Computed values

Task: estimate the r2SCAN result for Li9Bi2Sb (Immm, no. 71).
Answer: average bond length from Sb to its 8 closest atoms 2.846 Å